According to r2SCAN, Mg₂SnPbS₂Se₂ (Cm) (+1% uniaxial strain along [001]) has a maximum first-shell bond length around lead of 3.257 Å and a mean transverse normal strain of -0.271 %.
According to r2SCAN, Co₂Sn₃Pb (Fmm2) (at 2 GPa) has a maximum first-shell bond length around lead of 3.434 Å and a volumetric strain of -1.804 %.
According to r2SCAN, Pb₃SnS₂Se₂ (Cmmm) (at 6 GPa) has a maximum first-shell bond length around lead of 2.973 Å and a volumetric strain of -8.843 %.
At the HSE06 level, Pb₂SnS₃ (Immm) shows a maximum first-shell bond length around lead of 2.999 Å.
At the r2SCAN level, ZnPbSn₂P₃Sb (P1) (+0.5% biaxial strain in the (100) plane) shows a maximum first-shell bond length around lead of 2.980 Å and an out-of-plane strain ε⊥ for the (100) orientation of -0.708 %.
At the r2SCAN level, Pb₃SnS₄ (C2/m) (+1.5% biaxial strain in the (001) plane) shows a maximum first-shell bond length around lead of 3.027 Å and an out-of-plane strain ε⊥ for the (001) orientation of -1.051 %.